Crystal, Symmetry, Method, Phonon-limited resistivity at 300 K [μΩ cm]
BaCuGe, "P63/mmc, no. 194", r²SCAN, 30.7
Be2Zn2P3, I-4m2, GGA-PBEsol, 48.1
LuY2Al, "P4/mmm, no. 123", GGA-PBEsol, 46.3
Pt2BeZn, "P4/mmm, no. 123", r²SCAN, 4.0